Simulation summary

## MeOH adsorbed on α-quartz SiO2(0001) with 9.7 geminal silanols per nm², coverage 0.70 per nm², intact
HSE06-D3//r²SCAN+rVV10 results
remark: the same calculation in r2SCAN+rVV10 missed its lab check
adsorption energy (negative if bound): -0.63 eV